Computed values

Within DFT-PBEsol, Ga2AlP3 (Cc) (+2.25% uniaxial strain along [001]) is found to have a longest distance from P to its first shell of neighbours of 2.384 Å and a mean transverse strain of -0.526 %.
Within DFT-PBEsol, monoclinic Pb2P2S7 (C2) (uniaxially strained by -1% along [001]) is found to have a longest distance from P to its first shell of neighbours of 2.150 Å and a mean transverse strain of 0.567 %.
Within DFT-PBE, Zn3P2O8 (C2/c) (+1.2% uniaxial strain along [001]) is found to have a longest distance from P to its first shell of neighbours of 1.584 Å and a mean transverse strain of -0.306 %.
orthorhombic In5P2Sb3 (Imm2) (uniaxially strained by -1% along [010]) was studied in DFT (r2SCAN), where its longest distance from P to its first shell of neighbours equals 2.624 Å and its mean transverse strain equals 0.265 %.
monoclinic Ga5P2As3 (Cm) (uniaxially strained by +3% along [100]) was studied in DFT-PBEsol, where its longest distance from P to its first shell of neighbours equals 2.412 Å and its mean transverse strain equals -0.549 %.
orthorhombic Nb4AsP3 (Pmm2) (uniaxially strained by -0.75% along [010]) was studied in DFT-PBEsol, where its longest distance from P to its first shell of neighbours equals 2.534 Å and its mean transverse strain equals 0.258 %.
Within DFT (r2SCAN), orthorhombic In4GaP5 (Imm2) (uniaxially strained by -3.6% along [001]) is found to have a longest distance from P to its first shell of neighbours of 2.552 Å and a mean transverse strain of 1.295 %.
Within DFT-PBEsol, monoclinic In4AlP5 (Cm) (uniaxially strained by -0.75% along [010]) is found to have a longest distance from P to its first shell of neighbours of 2.554 Å and a mean transverse strain of 0.210 %.
Within DFT (LDA), monoclinic Ga3Al3N2P4 (Cm) (-1.6% (010) biaxial strain) is found to have a longest distance from P to its first shell of neighbours of 2.400 Å and a strain normal to the (010) plane of 1.305 %.
Within DFT (r2SCAN), monoclinic GaAlNP (Cm) (+0.8% (001) biaxial strain) is found to have a longest distance from P to its first shell of neighbours of 2.382 Å and a strain normal to the (001) plane of -0.672 %.
Within DFT-PBE, orthorhombic Cu3CoNi2P3 (Amm2) (-0.5% (010) biaxial strain) is found to have a longest distance from P to its first shell of neighbours of 2.520 Å.
monoclinic BaEuNi4P4 (C2/m) (+2.4% (100) biaxial strain) was studied in DFT-PBEsol, where its longest distance from P to its first shell of neighbours equals 2.323 Å and its strain normal to the (100) plane equals -4.197 %.
Within DFT-PBE, InAlPAs (Pmm2) (+2.4% biaxial strain in the (001) plane) is found to have a longest distance from P to its first shell of neighbours of 2.598 Å and a strain normal to the (001) plane of -2.510 %.
Mg2Zn2Si4P3N5 (P1) (-2% uniaxial strain along [100]) was studied in DFT-PBE, where its longest distance from P to its first shell of neighbours equals 2.424 Å and its mean transverse strain equals 0.591 %.
monoclinic Ga2AsP (Cm) (uniaxially strained by -1% along [001]) was studied in DFT-PBEsol, where its longest distance from P to its first shell of neighbours equals 2.361 Å and its mean transverse strain equals 0.170 %.
Within DFT-PBE, monoclinic FeZnPBr (Pm) (+0.8% (100) biaxial strain) is found to have a longest distance from P to its first shell of neighbours of 2.512 Å and a strain normal to the (100) plane of -0.823 %.